Simulation summary

antipolar orthorhombic (Pbca) Hf0.5Zr0.5O2 with N on 3.12% of the anion sites and compensating vacancies on 1.56% of the O sites, clamped to the polar phase's (111) plane at 0% biaxial strain, in its own lowest orientation, one quasi-random Hf16Zr16O61N2 cell
functional: r2SCAN+rVV10
remark: not checked against measurements
relative energy with respect to the ferroelectric Pca2_1 film: -11.8 meV per formula unit

surface reaction (CH3)2NNH2* → N(CH3)2* + NH2* on Rh(111) precovered with 1.9 (EtCp)/nm², 1.57 nm² surface supercell
functional: r2SCAN+rVV10//rev-vdW-DF2
remark: the same calculation in rev-vdW-DF2 missed its lab check on clean surfaces' barriers; the slab's lower magnetic state isn't used; the clean surface's cell may differ in width
ETS(covered) − ETS(clean), both relative to the gas phase: 0.54 eV

gold in #225, Cl_i, a further low-energy defect structure, 6 Au adjacent to the Cl atom, which lies 2.06 Å from the closest ideal Au site
functional: r2SCAN+rVV10 on rescaled r2SCAN geometries
remark: not checked against measurements; the small cell strains the interstitial, raising its energy
energy relative to the most stable r2SCAN site (Cl with 4 Au neighbors) excluding zero-point energy: 0.24 eV

w-aluminium nitride, Li_Al–Hf_Al, charge 0, spin 1/2, about C1 symmetry, nucleus: N with 4 Al at 1.88 to 1.90 Å, 2.91 Å from the atom with the most spin
functional: PBEsol on HSE06 geometries
¹⁴N Fermi contact hyperfine constant: 1.82 MHz
¹⁴N anisotropic hyperfine constant b (A∥ = a + 2b): 2.56 MHz
Voronoi spin population of the atom: 0.048 electrons

Sb_2 cluster on monolayer MoSe2, lowest-energy isomer identified, without surface reaction
functional: rev-vdW-DF2
remark: the same calculation in r2SCAN+rVV10 missed its lab check; a cluster changed between flat and heaped in this method
per-atom dissociation energy of the supported cluster into isolated adatoms: 1.52 eV
adatom detachment energy (one atom, final state an isolated adatom): 3.04 eV
E_bind per atom, free-atom reference (positive = stable): 1.85 eV

Si-C bond-breaking step in wet etching of low-k SiCOH (modeled by the Si(OSiH3)2(OH)-CH3 cluster) by H3PO4 in water, direct mechanism with no adduct intermediate, 3 additional explicit waters, etchant concentration 1 mol/L
functional: LC-ωPBE-D3(BJ)/SMD//B3LYP-D4
remark: this method missed its lab check
Gibbs free energy of association of the separated reactants into the reactant complex at 25 °C: 26.1 kJ/mol
Gibbs energy of the transition state relative to the separated reactants (Si-O forms, Si-C breaks and 3 H transfers, 25 °C): 184.9 kJ/mol
product-complex free energy at 25 °C, referenced to the free reactants: -68.1 kJ/mol

β-Ga2O3(010) with no adsorbed species, band of the rock of CH3 bonded to Si (the highest in wavenumber of 3 such; 3 modes per cell) at the reacting site after the step SiMe3(NMe2) → SiMe3* + NMe2*, 1.4 nm² supercell
functional: r2SCAN+rVV10
remark: such values missed their lab check in r2SCAN+rVV10; the product may have lower forms
intensity-weighted band centre (harmonic): 850 cm^-1
harmonic frequency ω of the deuterated analog (D for H): 747 cm^-1

α-gallium mononitride, Si_Ga–Fe_Ga, charge +1, spin 5/2, about C1 symmetry, nucleus: Ga with 4 N at 1.94 to 1.96 Å, 3.2 Å from the atom with the most spin
functional: hybrid DFT (HSE06)
remark: the sign means little, as η is near 1
e²qQ/h for ⁶⁹Ga: 3.12 MHz
electric field gradient asymmetry parameter: 0.99

reaction of MoH2Cl3 with H2 to form MoH3Cl2 and HCl in the gas phase
functional: PW6B95-D3(BJ) on a saddle from the learned potential OrbMol-v2
remark: not checked against measurements; DFT didn't confirm this saddle
saddle-point electronic energy relative to the reactant asymptote on the doublet potential energy surface: 105.2 kJ/mol

Ag in Fm-3m, K migration by the vacancy mechanism, on Ag's site, paired with a vacancy of Ag
functional: PBEsol on r2SCAN geometries
remark: not checked against measurements
migration energy for three-dimensional diffusion: 0.75 eV
highest saddle-point energy for solute jumps, relative to the most stable solute–vacancy pair: 0.04 eV
solute–vacancy binding energy (positive = attractive): 0.45 eV

cuprite (red copper oxide), Zn_Cu, μ_tot(q = +1) = 0 μB, μ_tot(q = 0) = 1 μB
functional: DD-r2SCAN
remark: other motions may carry the capture; such barriers missed their lab check, and real ones can be far lower
Marcus barrier for electron capture in charge state +1: 0.21 eV

an O vacancy with added 2 H near the interface of Si4O5N2 on Si(001), 1.5 Å into the amorphous Si4O5N2 from interface 1
functional: TASK
remark: one site in one model; shallow levels aren't counted
Fermi-level-independent charge state within the band gap of Si: 0.00 e

α-cristobalite SiO2(101) slab with 4.9 single Si–OH groups per square nanometer of surface, reaction O-H* + Pd(acac)2 → O-Pd(acac)* + Hacac (first ligand exchange), 1.63 nm² surface cell
functional: HSE06-D3(BJ)//r2SCAN+rVV10
vacuum-referenced LUMO level of the slab after the step and desorption of any gaseous product: -3.53 eV

the gas-phase ligand exchange Sc(Me-amd)3 + BH3 → ScH(Me-amd)2 + BH2N(C(CH3)(NCH3))(CH3), Me-amd: N,N'-dimethylacetamidinate
functional: ωB97X-D3(BJ)
interatomic distance R(Sc-H) of the newly created bond in the first product: 1.84 Å
Mayer bond order of the new Sc-H bond in the first product: 0.91
Hirshfeld charge q(Sc) in the first product: 0.51 e
newly formed B–N bond distance in product 2: 1.60 Å
MBO of the newly formed B–N bond in product 2: 1.62
net charge on B in the second product from Hirshfeld population analysis: 0.03 e

hafnium zirconate in #7, Y_Hf–N_O, polar orthorhombic phase, Hf and Zr in alternate (001) planes, charge +3, spin 1/2, on the O site with 2 Hf and 1 Zr at a mean 2.11 Å, about C1 symmetry, nucleus: Zr with 6 O at 1.99 to 2.24 Å and 1 N at 2.26 Å, 2.26 Å from the atom with the most spin
functional: hybrid DFT (HSE06)
remark: the isotropic part is numerically unsure by about 3 MHz; the isotropic part lacks core polarization
isotropic ⁹¹Zr HFCC: 12.0 MHz

Mg-doped monoclinic HfO2 (P21/c) with 3.12% of cation sites doped, charge-compensating O vacancies on 1.56% of O sites and uncompensated O vacancies on a further 3.12%, zero stress, one Hf31MgO61 special quasirandom structure (SQS)
functional: r2SCAN+rVV10
average Born effective charge of Mg: 2.36 e
average Born effective charge of Hf: 5.01 e
average Born effective charge of O: -2.59 e

amorphous In-Ga oxide (In:Ga = 1:5), Ga atom (with a share of the trapped electrons; neighbours O at 1.94, 1.99 and 2.13 Å; nearest metal Ga at 2.92 Å; 1.89 Å from the defect) at an O vacancy (charge 0; the missing O was bonded to 3 Ga; nearest metals Ga at 1.9 Å, Ga at 2.2 Å, Ga at 2.4 Å, Ga at 2.6 Å and Ga at 3.9 Å)
functional: LAK ΔSCF on r2SCAN geometries
remark: not checked against measurements; a learned potential made the glass
Ga 2p core-level binding energy shift relative to the Ga average in the defect-free film: -1.29 eV

H interstitial in an amorphous In-Si mixed oxide (In:Si = 14:1 by moles of metal), charge -1, hydroxyl O bonded to In at 2.15 and 2.24 Å, next O at 1.72 Å from H
functional: DFT (r2SCAN)
remark: a learned potential made the glass; this method's wavenumbers just missed their lab check
harmonic O-H stretching frequency: 3290 cm^-1
d(O–H): 0.985 Å
net charge on H by Bader partitioning: 0.60 e

amorphous In-Zn-O with In:Zn = 1:5, O atom (bonded to 1 In and 3 Zn at 1.98 to 2.15 Å), pristine structure from quench run 3
functional: LAK on r2SCAN geometries
remark: such values missed their lab check; a learned potential made the glass
¹⁷O quadrupolar coupling constant C_Q: 2.43 MHz

amorphous In-Ga-Zn-O (In:Ga:Zn = 2:1:2), O atom (bonded to 3 In and 1 Zn at 2.07 to 2.20 Å), pristine structure from quench run 5
functional: r2SCAN with semicore states
remark: such values missed their lab check; a learned potential made the glass
¹⁷O quadrupolar coupling constant C_Q: -2.90 MHz

diffusion of the pair of substitutional O and a vacancy on N sites in bulk WC-type TaN
functional: DFT-PBEsol
remark: not checked against measurements
E_mig: 3.66 eV

aqueous oxidation of the Si-Sb bond of SiH2(OH)-SbH2 (a cluster model of antimony-doped silicon) by H2O2 with F⁻, 3 extra waters included explicitly, relative to the preassociated etchant at 1 M, multistep oxidation path
functional: PBE0-D3(BJ)/SMD//B3LYP-D4
remark: this method missed its lab check; the vibrations don't confirm a saddle
ΔG of TS2 vs. separated reactants (Si–Sb cleavage, 25 °C): 61.2 kJ/mol

zincblende SiGe, Cd_Si, ordered compound, not a random alloy, M_tot(q = -1) = 1 μB, M_tot(q = -2) = 0 μB
functional: DFT (r2SCAN)
remark: less sure for a partly filled level; such barriers missed their lab check, and real ones can be far lower
electron capture barrier Eb (classical, CCD, initial charge state q = -1): 0.25 eV

adsorbed iron cluster of 2 atoms on clean RuO2(110), non-reacted adsorption configuration
functional: RPBE
remark: the same calculation in r2SCAN+rVV10 missed its lab check; the slab's magnetism may be an artefact
relative energy of the upright or heaped isomer with respect to the flat-lying isomer: 1.63 eV

amorphous Ga-Zn oxide (Ga:Zn = 5:1), O atom (bonded to 3 Ga and 1 Zn; 2.90 Å from the defect) at an O vacancy holding two H (charge +2; as one H on metal and a hydroxyl; the missing O was bonded to 3 Ga; nearest metals Ga at 1.8 Å, Ga at 1.8 Å, Ga at 2.5 Å, Ga at 3.3 Å and Ga at 3.4 Å)
functional: HSE06 on r2SCAN geometries
remark: such values missed their lab check; a learned potential made the glass
¹⁷O quadrupolar coupling constant C_Q: -3.33 MHz

m-Hf0.5Zr0.5O2 (001) slab in vacuum (P21/c, 6 cation layers), Hf and Zr in alternate planes, 2×1 cell, bare, doped with 1 Ce for Hf per 53 Å² cell, dopants in the outermost cation layer at the face with the lower vacuum level before doping
functional: LDA on r2SCAN+rVV10 geometries
remark: the same calculation in r2SCAN+rVV10 missed its lab check
segregation energy of Ce from the film's middle, negative if favorable: -1.003 eV per Ce

dipalladium silicide in #189, Os diffusing by the vacancy mechanism, occupying the Pd lattice site, associated with a missing Pd atom
functional: PBEsol on r2SCAN geometries
remark: the same calculation in r2SCAN missed its lab check
Ea for diffusion at constant cv: 1.43 eV

monoclinic hafnium(IV) oxide in #14, Li_i–Ca_Hf, charge 0, spin 1/2, about C1 symmetry, nucleus: Hf with 7 O at 2.05 to 2.20 Å, 3.52 Å from the atom with the most spin
functional: PBEsol on HSE06 geometries
remark: this charge is never the stable one; the isotropic part lacks core polarization
isotropic component of the ¹⁷⁷Hf hyperfine tensor: -8.61 MHz
dipolar ¹⁷⁷Hf hyperfine coupling constant T (A∥ = a_iso + 2T): 0.37 MHz

fluorinated rutile SnO2(110), with 9.3 F per nm², reaction Sn(Me2amd)2* + 2 F* → Sn vacancy + SnF2(Me2amd)2(g) (Me2amd = N,N'-dimethylacetamidinate) at a top Sn atom (originally bonded to 5 O and 1 F), 1.29 nm² cell
functional: r2SCAN+rVV10
remark: not checked against measurements; a state may be metastable; sensitive to the slab's thickness
etch product desorption energy: 4.79 eV

amorphous In-Zn-O with In:Zn = 5:1, In atom (bonded to 4 O at 2.03 to 2.11 Å), pristine structure from quench run 6
functional: LAK on r2SCAN geometries
remark: such values missed their lab check, which had only other elements; a learned potential made the glass
¹¹⁵In quadrupolar coupling constant C_Q: 204 MHz

monoclinic diarsenic triselenide, W_As, 4e site, 3-fold Se coordination, ⟨d⟩ = 2.43 Å
functional: DD-RSH-CAM
nearest-neighbor W-Se distance (charge state +2): 2.30 Å
displacement of W from the lattice site in charge state +2: 0.84 Å
nearest-neighbor W-Se distance (charge state +1): 2.34 Å
displacement of W from the lattice site in charge state +1: 0.47 Å
nearest-neighbor W-Se distance (charge state 0): 2.39 Å
displacement of W from the lattice site in charge state 0: 0.90 Å

AlH(CH3)2(ad) → Al(CH3)2(ad) + H(ad) on NiAl(110) (Al/Ni-terminated) with dmap precoverage 2.4 nm⁻², 1.64 nm² cell, dmap: 1-dimethylamino-2-propoxide
functional: rev-vdW-DF2
remark: this method missed its lab check on clean surfaces' barriers; the layer has a lower arrangement that the search missed; any barrier to entering the layer is left out; only an estimate, as no saddle converged; the top lies below the separated reactants or products
transition-state energy referenced to the vapor-phase reactant: -1.76 eV